Computed values

| Crystal | Symmetry | System | Functional | Reflectivity difference ΔR between polarisations at λ = 555 nm [points] |
|---|---|---|---|---|
| CaDyS2 | #227 | wavelength: 555, thickness: 200 | GGA-PBEsol | 0 |
| KCuTe2 | P4/nmm | - | r²SCAN | 38 |